Computed values

r2SCAN+rVV10 gives the reaction O-H* + O-Ti(C5Me5)(OMe)2* → (O)2Ti(C5Me5)(OMe)* + MeOH (later ligand exchange; following O-H* + Ti(C5Me5)(OMe)3 → O-Ti(C5Me5)(OMe)2* + MeOH; the grafted Ti is bonded to one O of the surface) on amorphous SiO₂ with a surface OH density of 4.1 nm⁻² (1.45 nm² cell) (remark: may be largely strain; one patch of a glass that a learned potential made) a zero-point vibrational energy correction to the reaction energy with the products separated of -0.04 eV.

r2SCAN+rVV10 gives the etch step (*N)3SiF + HF(g) + HF(g) → (*N)2SiF2 + *NH + HF(g) (HF breaking the Si-N back bond, with a second HF as the proton's relay) on a-Si₃N₄ surface at coverages of 4.3 nm⁻² for NH₂ and 4.3 nm⁻² for NH (at the Si that starts bonded to F at 1.60, N at 1.73, N at 1.76 and N at 1.78 Å, whose 1.78 Å bond breaks, 1.16 nm² cell) (remark: its edge-sharing tetrahedra may be unusually reactive; one patch of a glass that a learned potential made; one site of one small amorphous model; the surface is metastable, as it has a lower form) a ΔZPE of reaction (isolated reactants to isolated products) of 0.13 eV.